Computed values

| Crystal | Symmetry | System | Method | Remark | Result |
|---|---|---|---|---|---|
| double perovskite Sr2LuNbO6 | - | - | DFT (r2SCAN) | - | calculated E_gap 3.63 eV |
| tetragonal TaRhNiZn | I-4m2, no. 119 | Nb(Ta), substitution level 1/8 | DFT (r2SCAN) | doubtful: the average over energy may be far from the value at the Fermi level itself, and can even change the other way | density of states within about 0.4 eV of the Fermi energy 0.550 states/eV per atom |